DFT results

[harmonic transition-state theory on optB88-vdW//rev-vdW-DF2] CH3CH2I(ads) → C2H5(ads) + I(ads) on Mo(110) at a PhEt precoverage of 1.7 nm⁻², 1.75 nm² cell, PhEt: ethylbenzene (remark: the same calculation in rev-vdW-DF2 missed its lab check on clean surfaces' barriers; a structure isn't fully relaxed; the search may have missed a lower arrangement of the layer): log10(kf/s⁻¹) at 200 °C = 11.0, log10(kf/s⁻¹) at 300 °C = 11.4, log10(kf/s⁻¹) at 400 °C = 11.7, log10 of the site-normalized backward rate constant in s⁻¹ at unit coverages, 300 °C = -5.2
[HSE] monoclinic ordered Ga0.125Al0.875N (space group Cm), Re atom occupying an Al lattice site, an ordered alloy, on the 4b site with 4 N neighbours at a mean 1.89 Å: 0–0 transition energy for electron capture starting from charge state +2 = 2.96 eV, relaxation energy for electron capture in charge state +2 = 0.70 eV, average phonon energy for electron capture in charge state +2 = 85 meV, Huang–Rhys factor (lower bound) for electron capture in the +2 charge state = 8.2, classical electron capture barrier for charge state +2 = 1.83 eV, free-to-bound emission peak (radiative electron capture, initial q = +2) = 2.26 eV
[r²SCAN] cubic CoSi2 (space group Fm-3m), interstitial F, under 1 bar each of HF and H2, if no compound forms (remark: not checked against measurements): log₁₀ ceq (dissolved F atoms per host atom, T = 100 °C) = -31.0, log₁₀ ceq (dissolved F atoms per host atom, T = 400 °C) = -18.6, log₁₀ ceq (dissolved F atoms per host atom, T = 800 °C) = -12.7
[PBE0-D3(BJ)//ωB97X-D3(BJ)] protolytic elimination of HCl from SiClI3 + HI to form SiI4 in the gas phase (remark: the same calculation in ωB97M-V missed its lab check on activation energies): enthalpy of activation at 298 K (singlet pathway, from separated reactants) = 152.6 kJ mol⁻¹